Computed values

Formula & Symmetry & Method & Remark & ω_max(Γ) [cm⁻¹] \\
\hline
CoRh₂In & Fm-3m & HSE06 & without LO-TO splitting & 206 \\